## substitutional Sb on one Al site 2.9 Å below the Al-terminated NiAl(100) surface
rev-vdW-DF2 results
Sb height above the topmost atoms of the clean surface: -2.79 angstrom
off-site displacement of Sb: 0.06 angstrom
Sb–Ni NN distance: 2.58 angstrom
Sb–Al NN distance: 2.95 angstrom
Sb Bader charge: -0.07 e
maximum host-atom displacement: 0.18 angstrom